tetragonal cadmium manganese telluride Cd₄MnTe₅ [I-4, No. 82]
functional: r2SCAN+rVV10
V_zz at the Cd nucleus: -0.44 ×10²¹ V/m²
asymmetry parameter of the electric field gradient at Cd: 0.98
V_zz at the Mn nucleus: 0.086 ×10²¹ V/m²
asymmetry parameter of the electric field gradient at Mn: 0.00
Mn NQCC (absolute value): 0.689 MHz
highest nuclear quadrupole resonance frequency of manganese: 0.207 MHz

La2Rh2Cu [Immm]
functional: DFT (r2SCAN)
ħω_p (intraband, unscreened): 3.91 eV
lowest principal unscreened plasma frequency: 3.25 eV
lowest plasmon excitation energy: 10.00 eV
solar absorptivity of the opaque material: 46 %
light transmittance τ_v of a 10 nm layer: 24 %
hyperbolic spectral bandwidth Δ(ħω): 0.00 eV

tetragonal intermetallic Sc₂MgAg₂ [P4/mbm, No. 127]
functional: DFT (r2SCAN)
imaginary part of the interband dielectric function at 0.5 eV: 61
imaginary part of the interband dielectric function at 0.75 eV: 45
imaginary part of the interband dielectric function at 1 eV: 38
imaginary part of the interband dielectric function at 1.25 eV: 21
imaginary part of the interband dielectric function at 1.5 eV: 17
imaginary part of the interband dielectric function at 2 eV: 14

modified spinel Co₂SiO₄
functional: r2SCAN+U
dE_g/dP: -11.4 meV/GPa
calculated V(dE_g/dV): 2.17 eV
calculated dE_g^dir/d ln V: 2.23 eV
volume dependence of the magnetic moment, ∂ln m/∂ln V: 0.05
K: 190 GPa
experiment: Co2SiO4 (spinel, Fd-3m): bulk modulus 210 GPa (powder, static compression XRD)